Computed values

| Formula | System | Functional | Remark | Result |
|---|---|---|---|---|
| isolated neutral Hf–W atom pair | vs. Ecm, classical scattering on the repulsive part of V(r), lowest state found | scalar-relativistic PBE0 | not checked against measurements | diffusion cross-section Q⁽¹⁾ at E = 100 eV 4.93 Å²; diffusion cross-section Q⁽¹⁾ at E = 300 eV 3.39 Å²; diffusion cross-section Q⁽¹⁾ at E = 1000 eV 2.08 Å²; diffusion cross-section Q⁽¹⁾ at E = 3000 eV 1.24 Å² |
| amorphous Si3N4 with 4.3 NH2 and 4.3 NH per nm² | reaction N-H* + Ru(EtCp)(NC4H4) → N-Ru(EtCp)* + pyrrole (Ru(EtCp)(NC4H4) = (ethylcyclopentadienyl)(pyrrolyl)ruthenium), 1.16 nm² cell, gas at 10 Pa | transition-state theory on HSE06-D3(BJ)//r2SCAN+rVV10 | r2SCAN+rVV10 missed its lab check on sticking probabilities; its edge-sharing tetrahedra may be unusually reactive; one patch of a glass that a learned potential made; the slab has a lower form | Arrhenius activation energy for reaction from the adsorbed state (250 °C) 1.21 eV; log10(k/s⁻¹) from the adsorbed state at 250 °C 0.5; log10 of the probability of reaction per gas-surface collision at 250 °C -14.0 |
| Ni_4/α-Al2O3(0001) (clean surface) | unreacted with the surface | HSE06+D3(BJ)//r2SCAN+rVV10 | the same calculation in r2SCAN+rVV10 missed its lab check; the flat form isn't level | energy of the heaped or upright form less the flat-lying form 0.90 eV |
| Ti_2 cluster adsorbed on a freestanding MoS2 monolayer with a top-side S vacancy concentration of 1/16 | most stable configuration found, no reaction with the surface | PBEsol | the same calculation in r2SCAN+rVV10 missed its lab check; each separated part has a vacancy of its own; rests on an intact structure that is metastable against reacting with the surface; the flat form isn't level | island binding energy per atom with respect to well-separated adatoms (> 0 if bound) -1.10 eV; E_detach (one atom to an isolated adatom) -2.20 eV |
| cation-codoped polar orthorhombic HfO2 containing Al (6.25% of cation sites) and Nb (6.25% of cation sites) | (001) epitaxial film, 0% biaxial strain, alloy modeled by one Hf28Al2Nb2O64 SQS | r2SCAN+rVV10 | - | effective number of nearest neighbors of Al 5.7; average length of bonds to Al 1.960 angstrom; effective number of nearest neighbors of Hf 6.6; average length of bonds to Hf 2.124 angstrom; effective number of nearest neighbors of Nb 6.4; average length of bonds to Nb 2.036 angstrom |
| amorphous InGaZnO4 | O atom (bonded to 1 In and 2 Ga; 2.89 Å from the defect) at an O vacancy (charge +2; the missing O was bonded to 2 In and 1 Ga; nearest metals In at 2.3 Å, Ga at 2.9 Å, In at 3.0 Å, Ga at 3.7 Å and Ga at 3.8 Å) | r2SCAN | such values missed their lab check; a learned potential made the glass | C_Q (e²qQ/h) of ¹⁷O 4.59 MHz; asymmetry ηQ of the quadrupole coupling tensor 0.17 |
| gaseous ZrCp2Me | name: bis(cyclopentadienyl)(methyl)zirconium | ωB97M-V//ωB97X-D3(BJ) | not checked against measurements | IP_vert 5.73 eV; adiabatic ionization energy (AIE) 5.71 eV |
| SiO2/4H-SiC(1-100) interface | C atom (bonded to 4 Si at 1.88 to 1.89 Å; 0.3 Å into the 4H-SiC from the interface) in a stack | HSE06 ΔSCF | atoms' shifts narrowly missed their lab check; one small model of the interface | C 1s XPS peak shift toward higher binding energy from the average position inside the 4H-SiC 0.25 eV |